CHGNet 0.3.0 (machine-learned potential) gives SrCu2O2 (I41/amd) (+0.8% uniaxial strain along [110]) an average volume per atom of 15.0 Å³ per atom.
r2SCAN+D3(BJ) gives ScTaO4 (I41md) an average volume per atom of 11.8 Å³ per atom.